Computed values

Formula	Case	Functional	Remark	Result
4H-SiC	B substitutional on Si adjacent to a vanadium substitutional on Si, 4H, charge -1, S=1/2, h-site and k-site Si, nearly C1-symmetric	DD-PBE0 on HSE06 geometries	-	total net spin on boron atoms 0.01 electrons; total net spin on carbon atoms -0.06 electrons; total net spin on silicon atoms 0.06 electrons; total net spin on vanadium atoms 0.98 electrons
c-BN	C_{N}–Vac_{B} complex, Q = -1, S = 1/2, point group ~Cs	PBEsol on HSE06 geometries	-	total net spin on boron atoms 0.02 electrons; total net spin on carbon atoms 0.02 electrons; total net spin on nitrogen atoms 0.96 electrons
hafnon (HfSiO4)	B_{Si}–Ti_{Hf} complex, Q = 0, S = 1/2, point group ~Cs	DD-PBE0 on HSE06 geometries	a lower, rearranged state exists	total net spin on boron atoms 0.00 electrons; total net spin on hafnium atoms -0.01 electrons; total net spin on oxygen atoms 1.04 electrons; total net spin on silicon atoms 0.00 electrons; total net spin on titanium atoms -0.03 electrons
diamond (C)	B_{C}–O_{C} complex, defect charge -2, electron spin 1/2, point symmetry ~C1	r2SCAN on HSE06 geometries	-	total net spin on boron atoms 0.00 electrons; total net spin on carbon atoms 0.89 electrons; total net spin on oxygen atoms 0.12 electrons
ZB InP	B_{In}–H_{i} complex, 0 charge state, S = 1/2, near-C3v symmetry	HSE06 hybrid DFT	this charge is never the stable one	total net spin on boron atoms 0.13 electrons; total net spin on hydrogen atoms 0.12 electrons; total net spin on indium atoms 0.07 electrons; total net spin on phosphorus atoms 0.67 electrons
rocksalt MgO	B_{Mg}–N_{O} complex, Q = +1, S = 1/2, point group ~Cs	DD-PBE0 on HSE06 geometries	this charge is never the stable one	total net spin on boron atoms -0.01 electrons; total net spin on magnesium atoms 0.04 electrons; total net spin on nitrogen atoms 0.78 electrons; total net spin on oxygen atoms 0.19 electrons